First-principles data

Formula & Space group & Case & Functional & Result \\
\hline
tetragonal ordered In$_{0.4}$Ga$_{0.6}$P & No. 119 & - & PET-MAD-S 1.6+D3(BJ) (machine-learned potential) & ΔE$_{f}$ -0.43 eV/atom \\
monoclinic AuAg$_{2}$Rb$_{3}$Cl$_{6}$ & No. 12 & - & BEEF-vdW & ΔE$_{f}$ -1.32 eV/atom \\
monoclinic ScYRb$_{2}$Se$_{4}$ & No. 10 & +1.2% uniaxial deformation along [001] & PBEsol & lowest ω$_{opt}$(Γ) (< 0 if imaginary) 58.95 cm^-1; average ε$_{∞}$ 6.150; mean long-wavelength refractive index 2.480 \\
orthorhombic VB$_{4}$ & No. 71 & - & r2SCAN & volume per atom 7.8 Å³ per atom \\